According to r2SCAN+rVV10, an F atom (bonded to Si of the surface; one of 2 alike) of reacted F2 (split into 2 × F (on Si)) on Si(100)-(2×1) with one OH and one H coadsorbed on each dimer in a non-alternating arrangement along the row (θ = 0.85 nm⁻²) (remark: other products may be lower) has an interatomic distance of the F-Si bond (adsorbate to substrate) of 1.60 Å and a height above the topmost non-hydrogen atom of the adsorbate-free surface of 0.1 Å.